| Compound | Space group | Case | Functional | Remark | Result |
|---|---|---|---|---|---|
| bare Ru(0001) versus amorphous TiO2 with 4.1 OH per nm² | - | initial uptake of tricarbonyl(trimethylenemethane)ruthenium after the inhibitor butylphosphonic acid (100 Pa; a layer with a one-molecule gap in each cell wherever it stays), precursor at 10 Pa | transition-state theory on optB88-vdW//r²SCAN+rVV10 (no better than guessing on published processes) | r2SCAN+rVV10 missed its lab check on sticking probabilities; first steps on ideal surfaces, not a film's selectivity; one patch of a glass that a learned potential made; this approach missed its lab check on selectivity; uptake on Ru(0001) is rough; uptake on TiO2 is rough | orders of magnitude by which uptake on Ru(0001) is faster than on TiO<sub>2</sub> at 150 °C -6.5; orders of magnitude by which uptake on Ru(0001) is faster than on TiO<sub>2</sub> at 250 °C -5.3 |
| HfO<sub>2</sub>/SiO<sub>2</sub> (IL)/Si(001) | - | O atom (bonded to 2 Si at 1.60 to 1.70 Å with an angle of 152°; 2.3 Å from the defect's centre; 1.0 Å into the amorphous SiO2 from the Si/SiO2 interface at the channel's upper face) at interstitial H (charge -1; 0.9 Å into the amorphous SiO2 from the Si/SiO2 interface at the channel's upper face) in a stack | PBEsol ΔSCF on HSE06 geometries | atoms' shifts narrowly missed their lab check; one small model of the interface | O 1s binding energy shift with respect to the same atom without the defect -0.93 eV; O 1s ΔBE, initial-state part (with defect minus without, same atom) -0.90 eV; final-state component of the O 1s CLS vs. the same atom in the defect-free cell -0.03 eV |
| cyclo[CCCH(O)CHCH]* → cyclo[CCCCH(O)CH]* + H* on Ru(10-15) | - | - | rev-vdW-DF2 | this method missed its lab check | transition-state energy relative to the adsorbed reactant 0.75 eV |
| free-standing (001) slab of monoclinic (P21/c) ZrO<sub>2</sub> with 4 cation layers | - | unpassivated | r²SCAN+rVV10 | not checked against measurements | vertical distance from cation layer 1 to cation layer 2, counted from the surface and averaged over the upper and lower faces 2.667 Å; vertical distance from cation layer 2 to cation layer 3, counted from the surface and averaged over the upper and lower faces 2.669 Å |
| the reaction MoOCl4(g) + 6 SiHCl3(g) + H2(g) → MoSi2(s) + 4 SiCl4(g) + 6 HCl(g) + H2O(g) | - | - | ωB97M-V with measured sublimation enthalpies and rev-vdW-DF2's formation energy of the solid | this method missed its lab check | enthalpy of reaction at 298 K -1.17 eV |
| cubic SrTiO<sub>3</sub> | #221 | Y substituting for Sr (Y<sub>Sr</sub>) | DFT-HSE06 | - | minimum Y–O interatomic distance in charge state +1 2.30 Å; Y off-site displacement, q = +1 0.27 Å |
| the gas-phase dissociative electron attachment e⁻ + ZnEtCl → ZnEt + Cl⁻ | - | - | CCSD(T)//ωB97X-D3(BJ) | not checked against measurements | thermochemical reaction threshold ΔE(0 K) 1.17 eV |
| a-HfO<sub>2</sub> with an OH site density of 6.7 sites/nm² | - | reaction O-H* + HfCp2Cl2 → O-Hf(C5H5)2Cl* + HCl (HfCp2Cl2 = dichlorobis(cyclopentadienyl)hafnium) at a full inhibitor layer of bis(dimethylamino)dimethylsilane (bound by SiMe2(NMe2)2 + H* → SiC4H12N* + C2H7N; 1.7 per nm²), surface cell area 1.19 nm², p = 10 Pa | transition-state theory on optB88-vdW//r²SCAN+rVV10 | not checked against measurements; from a constrained structure, not a true saddle; one patch of a glass that a learned potential made; with estimated vibrations | Arrhenius E<sub>a</sub> of the reaction from the adsorbed state at 250 °C 1.35 eV; base-10 logarithm of the unimolecular rate constant from the adsorbed state in s⁻¹ at 250 °C 0.4; log10 of the reactive uptake coefficient at 250 °C -12.5 |
| gas-phase dissociative electron attachment e⁻ + IrCp(CO)(N2) → Ir(CO)(N2)⁻ + Cp | - | - | PBE0-D3(BJ)//ωB97X-D3(BJ) | not checked against measurements | thermochemical reaction threshold ΔE(0 K) 1.92 eV |
| CCC adsorbed on the Si-terminated TiSi(210) surface (b < c < a) | - | - | optB88-vdW//rev-vdW-DF2 | the same calculation in rev-vdW-DF2 missed its lab check | E<sub>f</sub> (vs. CH<sub>4</sub>(g), H<sub>2</sub>(g)) 4.84 eV |
| amorphous InGaZnO4 | - | Ga atom (bonded to 4 O; 3.72 Å from the defect) at an O vacancy (charge 0; the missing O was bonded to 1 Ga and 3 Zn; nearest metals Ga at 1.5 Å, Zn at 1.5 Å, Zn at 2.6 Å, Zn at 2.7 Å and Ga at 3.6 Å) | HSE06 on r²SCAN geometries | such values missed their lab check; a learned potential made the glass | gallium-71 quadrupolar coupling C_Q 9.2 MHz |
| the gas-phase reaction Ru(acac)2(cod) + NH3 → Ru(NH2)(acac)(cod) + Hacac | - | acac: acetylacetonato, cod: 1,5-cyclooctadiene | r²SCAN-D4//PBE0-D3(BJ) | not checked against measurements | ΔH_298K for the reaction 123.0 kJ mol⁻¹ |
| H<sub>2</sub>S on F-terminated TiN(111), with a full F layer occupying the next N layer's sites | - | non-dissociative adsorption, θ = 1.08 nm⁻² | rev-vdW-DF2 | not checked against measurements; an idealized termination | binding energy to the surface (negative if bound) -0.13 eV |
| amorphous Si3N4 with 4.3 F and 4.3 NH per nm² | - | reaction N-H* + HfCp(NMe2)3 → N-Hf(C5H5)(NMe2)2* + HNMe2 (HfCp(NMe2)3 = (cyclopentadienyl)tris(dimethylamido)hafnium), 1.16 nm² cell | optB88-vdW//r²SCAN+rVV10 | r2SCAN+rVV10 missed its lab check on barriers; crowded by its periodic images; its edge-sharing tetrahedra may be unusually reactive; one patch of a glass that a learned potential made; other bonds change too; the adsorbed molecule has a nearly broken bond; the slab has a lower form | activation energy from the adsorbed state 0.68 eV |
| bare Mo(110) facet | - | reaction TiCl2* → TiCl* + Cl* (further dissociation; following TiCl4 → TiCl3* + Cl* and then TiCl3* → TiCl2* + Cl*; the grafted Ti is bonded to four Mo of the surface), surface supercell of 1.12 nm² | r²SCAN+rVV10 | - | d(Ti–Cl) at the TS (bond cleaved) 3.12 Å; lower-bound estimate of the transition structure's imaginary frequency 17 1/cm |
| gaseous Hf(NMe2)2(OEt) | - | name: bis(dimethylamido)(ethoxo)hafnium | binary-encounter-Bethe (BEB) theory on Hartree-Fock orbitals with an ωB97M-V threshold | not checked against measurements; Hartree-Fock's electronic state may differ from DFT's | electron-impact TICS at 50 eV 25.4 Å²; electron-impact TICS at 70 eV 27.0 Å²; electron-impact TICS at 100 eV 26.4 Å²; electron-impact TICS at 200 eV 21.1 Å²; electron-impact TICS at 500 eV 12.4 Å²; electron-impact TICS at 1000 eV 7.56 Å² |
| organosilica glass (SiCOH) with Si:CH3 = 3:2 (model composition Si<sub>27</sub>C<sub>18</sub>O<sub>45</sub>H<sub>54</sub>) | - | one CO2 molecule, at the bottleneck of one simulation cell, centered 1.68 Å from the nearest atom of the unperturbed glass, shortest guest–host contact O···H 2.33 Å | rev-vdW-DF2 on r²SCAN+rVV10 geometries | not checked against measurements; the glass is a bond-switching model | overall permeation barrier along the optimal minimum-energy path (MEP) through the glass, referenced to the isolated gas species 0.18 eV; bottleneck energy of the easiest diffusion path through the glass, relative to the most stable site 0.51 eV |
| AlF<sub>2</sub>(ads) → AlF(ads) + F(ads) on NiAl(110) with mixed Al/Ni termination | - | - | harmonic transition-state theory on r²SCAN+rVV10//rev-vdW-DF2 | the same calculation in rev-vdW-DF2 missed its lab check on barriers | log10 of the forward rate constant in s⁻¹ at 200 °C 3.1; log10 of the forward rate constant in s⁻¹ at 300 °C 4.9; log10 of the forward rate constant in s⁻¹ at 400 °C 6.1; log10 of the reverse rate constant in s⁻¹ at 300 °C, per site at unit coverages 12.1 |
| Li2PdH2 | I4/mmm | r2SCAN structure | LAK + Boltzmann transport with a constant relaxation time | the same calculation in r2SCAN missed its lab check on Hall coefficients for a constant mean free path; so anisotropic that a polycrystal's value can lie far from the mean | ordinary Hall coefficient R<sub>0</sub> at 295 K in a weak field parallel to a (negative for electron-like carriers) -5.41 ×10⁻¹⁰ m³/C; low-field ordinary Hall coefficient R<sub>H</sub> at 295 K for B ∥ c -4.96 ×10⁻¹⁰ m³/C; ordinary Hall coefficient R<sub>0</sub> in the weak-field limit at 295 K, averaged over directions (negative for electron-like carriers) -5.26 ×10⁻¹⁰ m³/C |
| the gas-phase dissociation GeO → Ge + O | - | - | CCSD(T)//ωB97X-D3(BJ) | not checked against measurements; an atom's spin-orbit lowering may be too small | D_0 6.79 eV |
| tetragonal platinum silver silicide Pt<sub>5</sub>AgSi | #123 | crystal structure from r2SCAN | LAK | - | ballistic conductance per unit area across the (001) plane 0.880 ×10¹⁵ S/m²; ballistic conductance per unit area across the (100) plane 0.851 ×10¹⁵ S/m²; ballistic conductance per unit area across the (110) plane 0.844 ×10¹⁵ S/m²; ballistic conductance per unit area across the (101) plane 0.896 ×10¹⁵ S/m²; ballistic conductance per unit area across the (111) plane 0.853 ×10¹⁵ S/m² |
| amorphous SiO2 with 4.1 OH per nm² | - | reaction C2H6ClOSi* + H* → C2H7ClOSi at a full inhibitor layer of dichlorodimethylsilane (bound by SiMe2Cl2 + H* → SiC2H6Cl* + HCl; 2.8 per nm²), 1.45 nm² cell | optB88-vdW//r²SCAN+rVV10 | r2SCAN+rVV10 missed its lab check on layers' densities and losses; one patch of a glass that a learned potential made; the slab has a lower form | activation energy (E<sub>act</sub>) 1.81 eV; reaction energy ΔE, products in the adsorbed state 1.74 eV; reaction energy after desorption of the gaseous product 2.52 eV; product desorption energy 0.78 eV |
| aqueous Ga-O scission with F⁻ as the etching species (GaF<sub>2</sub>(H<sub>2</sub>O)-OGa(OH)<sub>2</sub>(H<sub>2</sub>O) cluster for Ga<sub>2</sub>O<sub>3</sub>) | - | 3 additional explicit H₂O, etchant at 1 mol L⁻¹, path starting with binding of the new group at the metal center | ωB97M-V/C-PCM//B3LYP-D4 | this method missed its lab check; the metal has fewer neighbors than in many solids, so may react far more easily than its film; the metal may hold too few waters; ωB97M-V's barriers on metals are below measured ones; forms with a further bridge, which can be much lower, were left out | Δ‡G at 25 °C (greatest increase from the reactants or any preceding local minimum) 36.4 kJ mol⁻¹; log10(k<sub>Eyring</sub>/s⁻¹) per bond at 25 °C with 1 mol/L etchant 6.4 |
| ZrCp(NMe2)3 adsorbed on bare MgO(100) | - | non-dissociative adsorption, θ = 0.71 nm⁻² | r²SCAN+rVV10 | a bond of the surface opens | sum of the net atomic Bader charges over the adsorbate -0.26 e; vacuum-level change caused by the adsorbate 0.04 eV |
| Ruddlesden-Popper phase Ca<sub>4</sub>Zr<sub>3</sub>O<sub>10</sub> | - | unstressed P21/c phase, ideal Ruddlesden-Popper setting with a ≤ b | PBEsol on r²SCAN+rVV10 geometries | this method missed its lab check; the Ruddlesden-Popper cell can't hold tilts that may lower it | high-frequency dielectric constant along a 4.46; clamped-ion permittivity along the b axis 4.46; ε<sub>∞</sub> (E ∥ c) 4.38 |
| gas-phase dissociation SiH(OMe)3 → SiH(OMe)2 + OCH3 | - | - | PBE0-D3(BJ)//ωB97X-D3(BJ) | not checked against measurements | D_0 4.90 eV |
| wurtzite ZnO alloyed with Li and Ga at 8.33% and 8.33% of the cation sites, respectively | - | zero stress, one Zn<sub>40</sub>Li<sub>4</sub>Ga<sub>4</sub>O<sub>48</sub> special quasirandom structure (SQS) | r²SCAN+rVV10 | - | (Z*<sub>11</sub> + Z*<sub>22</sub>)/2 of Zn, mean, with axis 3 along c 2.07 e; average Born effective charge of Zn along the c axis 2.10 e; (Z*<sub>11</sub> + Z*<sub>22</sub>)/2 of Li, mean, with axis 3 along c 1.03 e; average Born effective charge of Li along the c axis 1.08 e; (Z*<sub>11</sub> + Z*<sub>22</sub>)/2 of Ga, mean, with axis 3 along c 2.80 e; average Born effective charge of Ga along the c axis 2.77 e |
| hexagonal CaHgPb intermetallic | #194 | crystal structure from r2SCAN | r²SCAN+SOC + Boltzmann transport with a constant mean free path | the same calculation in r2SCAN missed its lab check | ordinary Hall coefficient R<sub>0</sub> at 295 K in a weak field parallel to a (negative for electron-like carriers) -1.07 ×10⁻¹⁰ m³/C; low-field ordinary Hall coefficient R<sub>H</sub> at 295 K for B ∥ c -11.1 ×10⁻¹⁰ m³/C; ordinary Hall coefficient R<sub>0</sub> in the weak-field limit at 295 K, averaged over directions (negative for electron-like carriers) -4.42 ×10⁻¹⁰ m³/C |
| the gas-phase reaction AsH2(tBu) + HF → AsH2F + isobutane | - | - | transition-state theory on ωB97M(2)//PBE0-D3(BJ) | not checked against measurements; the barrier from the reactants' complex may be much higher | lg(k′/s⁻¹) at 200 °C and 100 Pa coreactant partial pressure, pseudo-first-order -22.9; lg(k′/s⁻¹) at 300 °C and 100 Pa coreactant partial pressure, pseudo-first-order -18.4; lg(k′/s⁻¹) at 400 °C and 100 Pa coreactant partial pressure, pseudo-first-order -15.2 |
| clean TiO<sub>2</sub> anatase (101) | - | ordered monolayer of the carboxylic acid C13H10O2 (R-COOH → RCOO* + H*, R = biphenyl-4-yl, H* on a surface anion), 1-molecule cell, 2.58 molecules/nm² | r²SCAN+rVV10 on rev-vdW-DF2 geometries | this kind of calculation missed its lab check; such changes were mostly too negative | WF shift vs. uncoated substrate (flat-band vacuum-level step) -1.33 eV |
| gas-phase dissociative electron attachment e⁻ + Al(iPr) → Al + iPr⁻ | - | - | CCSD(T)//ωB97X-D3(BJ) | not checked against measurements | thermochemical reaction threshold ΔE(0 K) 2.82 eV |
| the gas-phase abstraction SiH2Cl2 + Cl → SiHCl2 + HCl | - | - | collision theory for hard spheres 5 Å across | not checked against measurements; no saddle was found, and the real rate may be far lower; a second search found a slower path, over a saddle | upper-bound log₁₀[k<sub>∞</sub>(100 °C)/(cm³ molec⁻¹ s⁻¹)] -9.4; upper-bound log₁₀[k<sub>∞</sub>(200 °C)/(cm³ molec⁻¹ s⁻¹)] -9.3; upper-bound log₁₀[k<sub>∞</sub>(300 °C)/(cm³ molec⁻¹ s⁻¹)] -9.3; upper-bound log₁₀[k<sub>∞</sub>(400 °C)/(cm³ molec⁻¹ s⁻¹)] -9.2 |